First-principles data

| Formula | Symmetry | Method | Result |
|---|---|---|---|
| AcVO3 | Imma | r2SCAN+U | mean Bader basin volume V_Bader of Ac 19.9 Å^3; mean Bader basin volume V_Bader of V 7.5 Å^3; mean Bader basin volume V_Bader of O 11.9 Å^3 |
| Zr5Ti | P-62m | DFT-r2SCAN | mean Bader basin volume V_Bader of Zr 23.4 Å^3; mean Bader basin volume V_Bader of Ti 17.6 Å^3 |
| SrBe2MnF8 | C2/m | r2SCAN+U | mean Bader basin volume V_Bader of Sr 17.5 Å^3; mean Bader basin volume V_Bader of Be 1.3 Å^3; mean Bader basin volume V_Bader of Mn 10.2 Å^3; mean Bader basin volume V_Bader of F 15.4 Å^3 |
| Li4ZrS4 | C2/m | DFT-r2SCAN | mean Bader basin volume V_Bader of Li 3.8 Å^3; mean Bader basin volume V_Bader of Zr 12.4 Å^3; mean Bader basin volume V_Bader of S 34.5 Å^3 |